DFT results

compound; space group; method; result
orthorhombic Mo1 Pt1 Rh1 W1; Pmmm, #47; r²SCAN; "average Bader volume per W atom 13.9 Å³; average Bader volume per Mo atom 13.1 Å³; average Bader volume per Rh atom 14.9 Å³; average Bader volume per Pt atom 17.4 Å³"
rhombohedral Ca2 Sr2 Zn3; R-3m, #166; r²SCAN; "average Bader volume per Sr atom 26.6 Å³; average Bader volume per Ca atom 17.0 Å³; average Bader volume per Zn atom 42.4 Å³"
orthorhombic Ca1 La1 Zn4; Immm, #71; r²SCAN; "average Bader volume per Ca atom 14.8 Å³; average Bader volume per La atom 23.9 Å³; average Bader volume per Zn atom 23.8 Å³"
tetragonal Ce1 O4 Si1; I41/amd, #141; r²SCAN; "average Bader volume per Ce atom 14.7 Å³; average Bader volume per Si atom 2.9 Å³; average Bader volume per O atom 14.7 Å³"
orthorhombic Nb1 Nd3 O7; Pnma, #62; r²SCAN; "average Bader volume per Nd atom 16.7 Å³; average Bader volume per Nb atom 8.9 Å³; average Bader volume per O atom 14.4 Å³"
rhombohedral Fr1 Lu1 Se2; R-3m, #166; r2SCAN+rVV10; "average Bader volume per Fr atom 38.9 Å³; average Bader volume per Lu atom 14.9 Å³; average Bader volume per Se atom 35.9 Å³"
Ba7In(BO3)6; R-3; r²SCAN; "average Bader volume per Ba atom 24.1 Å³; average Bader volume per In atom 11.7 Å³; average Bader volume per B atom 1.7 Å³; average Bader volume per O atom 16.2 Å³"
hexagonal Al1 Ga1 O2 Ti4; P-6m2, #187; r²SCAN; "average Bader volume per Ti atom 10.9 Å³; average Bader volume per Ga atom 19.1 Å³; average Bader volume per Al atom 18.9 Å³; average Bader volume per O atom 10.1 Å³"